Simulation summary

Within transition-state theory on ωB97M-V//r2SCAN+rVV10, the reaction O-H* + SiPh(OMe)3 → O-SiPh(OMe)2* + MeOH (SiPh(OMe)3 = trimethoxy(phenyl)silane) on methylated amorphous SiO2 (a model of SiOCH), with 2.8 Si-CH3 and 1.4 OH per nm² (1.45 nm² cell, gas at 10 Pa) (remark: not checked against measurements; one patch of a glass that a learned potential made; the slab may have a lower form) is found to have an Arrhenius activation energy of the gaseous product's desorption step, 250 °C of 0.34 eV and a log10 of the desorption rate constant of the gaseous product in s⁻¹ at 250 °C of 12.1.